Calculated properties

SbAlTe3 (P-1), (100) surface, 8.1 Å film; HSE06 (remark: doubtful: it includes the strain energy of another functional's geometry); surface energy 0.0 J/m2
La4FeRuRh2Ge8 (Cm); PBEsol; density of states within about 0.4 eV of the Fermi level 0.486 states/eV per atom; energy of mixing from La2FeRhGe4 and La2RuRhGe4 in the Amm2 structure -1.772 meV/atom